Computed values

At the PBEsol on HSE06 geometries level, the Y_Hf–Ti_Hf complex in zircon-type hafnium(IV) silicate (charge 0, spin 1/2, about C1 symmetry, nucleus: Ti with 8 O at 1.96 to 2.57 Å, part of the defect, 2.18 Å from the atom with the most spin) (remark: transition-metal guests' couplings missed their lab check) shows a ⁴⁷Ti Fermi contact term a_iso of 2.59 MHz and a dipolar hyperfine constant T for ⁴⁷Ti (A∥ = a_iso + 2T) of 0.12 MHz. According to HSE06, Co on Ti's site in anatase TiO2 (I41/amd) (charge -1, spin 2, about Cs symmetry, nucleus: Ti with 6 O at 1.87 to 2.00 Å, 3.78 Å from the atom with the most spin) (remark: hardly checked against measurements for such a metal) has a ⁴⁷Ti Fermi contact term a_iso of -0.88 MHz and a dipolar hyperfine constant T for ⁴⁷Ti (A∥ = a_iso + 2T) of -0.22 MHz. At the HSE06 level, the Ti_Si–Be_Si complex in 4H-carborundum (4H polytype, charge 0, spin 1, on the hexagonal site of Si and the quasi-cubic site of Si, about Cs symmetry, nucleus: Ti with 4 C at 1.99 to 2.06 Å, part of the defect, 4.33 Å from the atom with the most spin) (remark: transition-metal guests' couplings missed their lab check; much of the isotropic part may be the PAW potential's error; the orbital term is left out, and may be large) shows a ⁴⁷Ti Fermi contact term a_iso of -3.61 MHz. At the PBEsol on HSE06 geometries level, C on Si's site next to Ti on Si's site in beta-Si3N4 (P63/m) (charge +1, spin 1/2, about C1 symmetry, nucleus: Ti with 4 N at 1.85 to 1.97 Å, part of the defect, 3.33 Å from the atom with the most spin) (remark: transition-metal guests' couplings missed their lab check) shows a ⁴⁷Ti Fermi contact term a_iso of 0.74 MHz and a dipolar hyperfine constant T for ⁴⁷Ti (A∥ = a_iso + 2T) of 0.22 MHz. At the PBEsol on HSE06 geometries level, the Ti_Hf–Si_Hf complex in monoclinic hafnium(IV) oxide (P2_1/c) (charge +1, spin 1/2, about C1 symmetry, nucleus: Ti with 6 O at 1.81 to 2.28 Å, part of the defect, 3.16 Å from the atom with the most spin) (remark: transition-metal guests' couplings missed their lab check; a lower, rearranged state exists) shows a ⁴⁷Ti Fermi contact term a_iso of 0.10 MHz and a dipolar hyperfine constant T for ⁴⁷Ti (A∥ = a_iso + 2T) of -0.10 MHz. At the DD-PBE0 on HSE06 geometries level, the Ti_Al–O_N complex in wurtzite aluminium nitride (charge +1, spin 1/2, about Cs symmetry, nucleus: Ti with 3 N at 1.94 to 2.07 Å and 1 O at 2.10 Å, part of the defect and with the most spin) (remark: transition-metal guests' couplings missed their lab check; much of the isotropic part may be the PAW potential's error; the orbital term is left out, and may be large) shows a ⁴⁷Ti Fermi contact term a_iso of 39.8 MHz. At the r2SCAN on HSE06 geometries level, Al on Zr's site next to Ti on Hf's site in HfZrO4 (Pc) (polar orthorhombic phase, Hf and Zr in alternate (001) planes, charge 0, spin 1/2, about C1 symmetry, nucleus: Ti with 7 O at 1.89 to 2.60 Å, part of the defect, 3.21 Å from the atom with the most spin) (remark: transition-metal guests' couplings missed their lab check; a lower, rearranged state exists; in a test radical the isotropic part was over 25% off the all-electron value) shows a ⁴⁷Ti Fermi contact term a_iso of 0.47 MHz and a dipolar hyperfine constant T for ⁴⁷Ti (A∥ = a_iso + 2T) of -0.16 MHz.